Simulation summary

the reaction Rh(CH2CHCH2)* → Rh* + CH2CHCH2* on Al/Rh-terminated RhAl(110) precovered with 3.0 Cl per nm² (surface cell area 1.01 nm²) was studied in RPBE//rev-vdW-DF2 (remark: this method puts whole depositions too far uphill; the layer rearranges into a higher form than its reference, and a lower one may exist), where its reaction energy with each species adsorbed separately equals 0.31 eV.

Within r²SCAN+rVV10, a surface O atom (bonded to 2 Hf, and to Si of the adsorbate; 1.3 Å below the adsorbate-free surface's top heavy atom) beside intact adsorbed SiMe2Cl2 on am-HfO2 with a surface OH concentration of 6.7 per nm² (adsorbate coverage of 0.84 per nm²) (remark: one small patch, and a learned potential made the glass; at best metastable, as a reacted form is lower; a bond of the surface opens) is found to have a minimum O–Hf bond length of 2.13 Å, a max. O-Hf bond distance of 2.22 Å and an O(surface)-Si(adsorbate) bond distance of 1.66 Å.

Within harmonic transition-state theory on rev-vdW-DF2, the reaction Zn(C2H5)2* → Zn(C2H5)* + C2H5* on Mo(110) precovered with 3.6 C2H5 per nm² (1.12 nm² cell) (remark: this method missed its lab check on clean surfaces' barriers; the layer rearranges into a higher form than its reference, and a lower one may exist; an adsorbed state may be short-lived; may be too fast, as any rise to the separated fragments isn't counted) is found to have a log10 k_fwd (s⁻¹) at 200 °C of 12.8, a log10 k_fwd (s⁻¹) at 300 °C of 12.8 and a log10 k_fwd (s⁻¹) at 400 °C of 12.9.

An O atom (bonded to 2 Ga and 1 Zn; 3.50 Å from the defect) at an O vacancy holding two H (charge 0; as two H on metals; the missing O was bonded to 3 In and 1 Ga; nearest metals Ga at 1.9 Å, In at 2.3 Å, In at 2.4 Å, In at 2.8 Å and Zn at 3.3 Å) in amorphous InGaZnO4 of low density (5.53 g/cm³) was studied in HSE06 on r²SCAN geometries (remark: such values missed their lab check; a learned potential made the glass; includes a lasting rearrangement of the glass), where its ¹⁷O QCC (C_Q) equals 5.06 MHz.

A F dopant on a P site (F_P) in GaP (gallium monophosphide) was studied in hybrid DFT (HSE06), where its nearest-neighbour distance dNN of F (neighbour: Ga), charge -2 equals 1.84 Å and its off-center distance of the F dopant, charge state -2 equals 1.32 Å.

In on Si's site next to interstitial Ni in diamond cubic Si (Fd-3m) (in its lowest form at each charge) was studied in DD-r²SCAN, where its (+1/0) thermodynamic transition level above the valence band edge equals 0.15 eV, its linear pressure coefficient of ε(+1/0) − E_VBM equals -1 meV/GPa and its d[EC − ε(+1/0)]/dP equals -16 meV/GPa.

Within rev-vdW-DF2 on r²SCAN+rVV10 geometries, the reaction Si-O + CH3OH → Si-OCH3 + H-O of one molecule with one Si-O bond in porous OSG low-k dielectric (SiCOH) with Si:CH3 = 3:2 (represented by Si27C18O45H54) (for the bond that gave the lowest TS in the search) (remark: barely checked against measurements; the glass is a bond-switching model; probably about 0.2 eV too low, to judge by coupled cluster on molecules) is found to have an activation energy Ea from the lowest-energy pre-reaction state at the bond of 0.94 eV.

One impact of a neutral 25 eV Ar atom on α-cristobalite SiO2 (101) with 4.9 Q3 silanols per nm² (projectile launched perpendicular to the surface, aimed to miss hydrogen at height 0.1 Å by 0.60 Å and oxygen at depth 0.3 Å by 1.31 Å, 0 K substrate, negative depths lie above the highest host atom) was studied in r²SCAN molecular dynamics (remark: the total energy wasn't well conserved; one trajectory, not a mean), where its rise in potential energy 1.2 fs into the simulation equals -0.02 eV, its rise in potential energy 7.1 fs into the simulation equals 0.05 eV, its rise in potential energy 13 fs into the simulation equals 0.93 eV, its rise in potential energy 19 fs into the simulation equals 3.93 eV, its rise in potential energy 22 fs into the simulation equals 5.24 eV and its rise in potential energy 26 fs into the simulation equals 5.57 eV.

Within r²SCAN on r²SCAN+rVV10 geometries, reacted SiHCl3 (split into Cl2HSi (on O) and Cl (on La)) on hydroxylated hexagonal La2O3(0001), with 10.0 OH per nm² (coverage 0.83 per nm²) (remark: one of several forms of this termination; the surface is metastable, as it has a lower form; other products may be lower) is found to have a vacuum-level shift upon adsorption (vs. the adsorbate-free surface) of 1.01 eV.

Within DD-r²SCAN, a Mg–Y defect pair (Mg_Hf–Y_Zr) in HfZrO4 (hafnium zirconate) (Pc, monoclinic) (ordered alloy, lowest-energy configuration for each charge state) (remark: not checked against measurements) is found to have a minimum principal component of the elastic dipole tensor, charge state -1, Fermi level at the valence band maximum (positive for expansion) of 1.7 eV, a middle eigenvalue of the elastic dipole tensor, charge state -1, EF at the valence band maximum (positive for lattice expansion) of 9.7 eV and a most positive principal value of the elastic dipole tensor for charge state -1, Fermi level pinned at the VBM (positive for an expansive defect) of 19.3 eV.

A Zn atom (bonded to 4 O; 3.56 Å from the defect) at an O vacancy (charge 0; the missing O was bonded to 1 In and 2 Zn; nearest metals Zn at 1.7 Å, Zn at 1.8 Å, In at 1.8 Å, In at 3.2 Å and Ga at 3.5 Å) in amorphous 3:1:2 indium-gallium-zinc oxide was studied in DFT (r2SCAN) (remark: such values missed their lab check; a learned potential made the glass), where its ⁶⁷Zn NMR quadrupolar coupling parameter C_Q equals -31.1 MHz and its asymmetry parameter η of the electric field gradient tensor equals 0.61.

the gas-phase formation of Ir(SiHCl2)Cl2 and HCl from IrCl3 and SiH2Cl2 by silylation was studied in CCSD(T)//ωB97X-D3(BJ) (remark: not checked against measurements; a large T1 diagnostic; strong spin-orbit coupling is left out; its basis overbinds saddles with such heavy atoms, so the barrier is probably too low), where its relative enthalpy of the triplet transition state for step 2 of 2 at 298 K (separated reactants = 0) equals -54.4 kJ/mol.

the elementary step NH2(ads) + O(ads) → NH(ads) + OH(ads) on the Al-terminated (100) surface of NiAl was studied in r²SCAN+rVV10//rev-vdW-DF2 (remark: the same calculation in rev-vdW-DF2 missed its lab check), where its Ea relative to separately adsorbed reactants equals 1.40 eV.

A gain peak (mostly the rock of CH3 bonded to N; the lower in wavenumber of 2 such) in the infrared difference spectrum (after less before, reacting groups only, field normal to the surface, 20 cm-1 line width) of the step SiMe3(NMe2) → SiMe3* + NMe2* on clean GaAs(110) slab (cell area 1.4 nm²) was studied in r²SCAN+rVV10 (remark: the product may have lower forms), where its band position (harmonic approximation) equals 1141 cm-1.

A Zn atom (neighbours O at 1.92, 1.95, 1.96 and 2.07 Å; nearest metal Zn at 2.64 Å) in amorphous In-Zn-O with In:Zn = 1:2 (melt-quench model no. 5, without defects) was studied in LAK ΔSCF on r²SCAN geometries (remark: not checked against measurements; a learned potential made the glass), where its EB(Zn 2p) − ⟨EB(Zn 2p, defect-free film)⟩ equals 0.00 eV.

A Ga atom (bonded to 5 O; 3.62 Å from the defect) at interstitial H (charge +1; as a hydroxyl; nearest metals Ga at 2.5 Å, Ga at 2.5 Å, Ga at 2.6 Å, Ga at 2.8 Å and Ga at 2.8 Å) in Ga2O3 (amorphous) was studied in DFT (r2SCAN) (remark: such values missed their lab check; a learned potential made the glass), where its C_Q (e²qQ/h) of ⁷¹Ga equals 27.6 MHz and its asymmetry parameter η of the electric field gradient tensor equals 0.86.

A B–vacancy defect pair (B_Al–v_N) in AlN (aluminium nitride) (charge 0, spin 1/2, about Cs symmetry, nucleus: Al with 4 N at 1.88 to 1.94 Å, 3.01 Å from the atom with the most spin) was studied in hybrid DFT (HSE06) (remark: the isotropic part lacks core polarization), where its smallest-magnitude principal component of A(²⁷Al) equals 14.4 MHz, its aluminum-27 A-tensor principal value ranked second by magnitude equals 15.3 MHz and its largest-magnitude principal component of A(²⁷Al) equals 17.5 MHz.

Within RPBE//rev-vdW-DF2, the reaction MoBr* + H* → Mo* + HBr* on Mo/Si-terminated tetragonal MoSi2(110) (remark: a lower path, on which other bonds change too, may exist) is found to have an Ea relative to separately adsorbed reactants of 2.26 eV.

the reaction H2O2* + Cl* → OOH* + HCl* on Rh(111) precovered with 6.0 Cl per nm² (1.01 nm² cell) was studied in r²SCAN+rVV10//rev-vdW-DF2 (remark: the same calculation in rev-vdW-DF2 missed its lab check on clean surfaces' barriers; an adsorbed state may be short-lived; only an estimate, as no saddle converged; the slab's lower magnetic state isn't used; the top lies below the separated reactants or products), where its Ea relative to separately adsorbed reactants equals 0.99 eV and its activation barrier for the back reaction starting from separately adsorbed products equals -0.10 eV.

A C atom (in C4H12NSi; bonded to 3 H and C; one of 2 alike) of the adsorbed product of the step Si-H* + SiH2(NEt2)2 → Si-SiH2(NEt2)* + HNEt2 on H-terminated Si0.5Ge0.5(100)-(2×1) (one H per dimer atom) (adsorbate coverage of 0.82 per nm²) was studied in r²SCAN ΔSCF on r²SCAN+rVV10 geometries (remark: not checked against measurements; one random arrangement of the alloy; the product may have lower forms), where its C 1s CLS referenced to C bonded to 3 H and C in the free SiH2(NEt2)2 molecule equals -0.78 eV, its initial-state part of the C 1s shift (relative to C bonded to 3 H and C in gaseous SiH2(NEt2)2) equals 0.35 eV and its final-state (screening) part of the C 1s shift (relative to C bonded to 3 H and C in gaseous SiH2(NEt2)2) equals -1.13 eV.

Within BEEF-vdW on rev-vdW-DF2 geometries, an ordered monolayer of the phosphonic acid C6H7O3P (R-PO(OH)2 → RPO3H* + ½ H2, R = phenyl) on bare Cu(110) (4.46 molecules per nm², 2 per cell) (remark: not checked against measurements; a thicker slab binds a little more weakly; a proton has passed between the heads, so the equation gives their average form) is found to have a grafting energy per molecule from the vapour onto the ungrafted surface (favourable when negative) of -1.53 eV.

Within rev-vdW-DF2, an ordered monolayer of the sulfonic acid C4H10O3S (R-SO3H → RSO3* + H*, R = butyl, H* on a surface anion) on pristine α-Al2O3(1-102) (coverage 2.74 molecules nm⁻², 2 per surface cell) is found to have a total number of gauche linkages in the tails of 0 per cell, a ⟨N_bonds⟩ (molecule–surface) of 2 per molecule and an avg. bond length, adsorbate O to substrate Al of 1.91 Å.

A vacancy–H defect pair (v_P–H_i) in InP (indium monophosphide) (charge 0, C2v symmetry, local vibrational mode: the 3rd highest of 3, a bend or wag of H across its bonds to In and In) was studied in DFT (r2SCAN) (remark: the cell may be too small; may depend on the cell's size and k-points), where its KE(defect H)/KE(mode) equals 0.98 and its angle of the mode eigenvector to a ⟨110⟩ axis at the defect's hydrogen atom equals 0 deg.

Within harmonic transition-state theory on r²SCAN+rVV10//rev-vdW-DF2, AlClI2(ads) → AlClI(ads) + I(ads) on Al/Cu-terminated η2-CuAl(001) in the b < c < a axis setting (remark: the same calculation in rev-vdW-DF2 missed its lab check on barriers) is found to have a log10 k_fwd (s⁻¹) at 200 °C of 8.0, a log10 k_fwd (s⁻¹) at 300 °C of 8.8, a log10 k_fwd (s⁻¹) at 400 °C of 9.4, a lg(k_rev/s⁻¹) at 300 °C, site-normalised, unit coverages of 9.2 and a log10 of the reactive uptake coefficient per gas-surface collision at T = 300 °C of 0.0.